{"compound": "As1 In15 Na1 O48 Y15", "space_group": "P1, no. 1", "method": "HSE06", "total magnetic moment per atom [μB per atom]": 0.00}
{"compound": "Cd1 O3 Tl4", "space_group": "R-3m, no. 166", "method": "DD-r2SCANH with spin-orbit coupling", "computed bandgap energy [eV]": 1.42}
{"compound": "Cs6InAs3", "space_group": "P21/m", "system": "(10-1) surface", "method": "r2SCAN", "non-dissociative H2 adsorption energy with the r2SCAN functional [eV]": -0.07}
{"compound": "Au1 Mo2 Ti1 (201)", "space_group": "P4_2/mmc, no. 131", "method": "r2SCAN", "E_vac − EF [eV]": 4.20}